Computed values

According to r2SCAN+SOC, KLiICl in P3m1, no. 156 has a spin-orbit-induced spin splitting in the valence band of 0.00 meV and a conduction-band spin splitting of 0.00 meV. According to r2SCAN+SOC, RbTaOCl4 in C2, no. 5 has a spin-orbit-induced spin splitting in the valence band of 3 meV, a conduction-band spin splitting of 7 meV and a spin-splitting strength α in the conduction band of 0.08 eV Å. According to r2SCAN+SOC, bismuth oxide fluoride (BiOF) in Pnma, no. 62 has a spin-orbit-induced spin splitting in the valence band of 0.00 meV, a valence-band spin-splitting coefficient α of 0.00 eV Å, a conduction-band spin splitting of 0.00 meV and a spin-splitting strength α in the conduction band of 0.00 eV Å. At the r2SCAN+SOC level, LiCeF5 in I41/a, no. 88 shows a spin-orbit-induced spin splitting in the valence band of 0.00 meV, a valence-band spin-splitting coefficient α of 0.00 eV Å, a conduction-band spin splitting of 0.00 meV and a spin-splitting strength α in the conduction band of 0.00 eV Å. According to r2SCAN+SOC, LaAcO2Te in I4mm, no. 107 has a spin-orbit-induced spin splitting in the valence band of 0.00 meV, a conduction-band spin splitting of 0.00 meV and a spin-splitting strength α in the conduction band of 0.07 eV Å. According to r2SCAN+SOC, ZnGaAlTe2Se2 in C2 has a spin-orbit-induced spin splitting in the valence band of 0.00 meV, a valence-band spin-splitting coefficient α of 0.19 eV Å, a conduction-band spin splitting of 0.00 meV and a spin-splitting strength α in the conduction band of 0.20 eV Å. According to r2SCAN+SOC, CdBr in C2/m has a spin-orbit-induced spin splitting in the valence band of 0.00 meV, a valence-band spin-splitting coefficient α of 0.00 eV Å, a conduction-band spin splitting of 0.00 meV and a spin-splitting strength α in the conduction band of 0.00 eV Å. According to r2SCAN+SOC, K3TlS3 in C2/m, no. 12 has a spin-orbit-induced spin splitting in the valence band of 0.00 meV, a valence-band spin-splitting coefficient α of 0.00 eV Å, a conduction-band spin splitting of 0.00 meV and a spin-splitting strength α in the conduction band of 0.00 eV Å. According to r2SCAN+SOC, RbLu(SeO4)2 in P-3, no. 147 has a spin-orbit-induced spin splitting in the valence band of 0.00 meV, a valence-band spin-splitting coefficient α of 0.00 eV Å, a conduction-band spin splitting of 0.00 meV and a spin-splitting strength α in the conduction band of 0.00 eV Å. At the r2SCAN+SOC level, C10H5F5Fe in P21/m, no. 11 shows a spin-orbit-induced spin splitting in the valence band of 0.00 meV, a valence-band spin-splitting coefficient α of 0.00 eV Å, a conduction-band spin splitting of 0.00 meV and a spin-splitting strength α in the conduction band of 0.00 eV Å. At the r2SCAN+SOC level, Ga2GeBr8 in C2/m, no. 12 shows a spin-orbit-induced spin splitting in the valence band of 0.00 meV, a valence-band spin-splitting coefficient α of 0.00 eV Å, a conduction-band spin splitting of 0.00 meV and a spin-splitting strength α in the conduction band of 0.00 eV Å. At the r2SCAN+SOC level, Li2BaAs2 in I4/mmm, no. 139 shows a spin-orbit-induced spin splitting in the valence band of 0.00 meV, a valence-band spin-splitting coefficient α of 0.00 eV Å, a conduction-band spin splitting of 0.00 meV and a spin-splitting strength α in the conduction band of 0.00 eV Å.